W at the Σ13 (31-40)[0001] symmetric tilt grain boundary in hcp Ru, one impurity atom per 0.83 nm² by GGA-PBEsol (remark: the same calculation in r2SCAN missed its lab check) -> lowest segregation energy, referenced to a substitutional site in bulk Ru (negative values favour segregation) -0.33 eV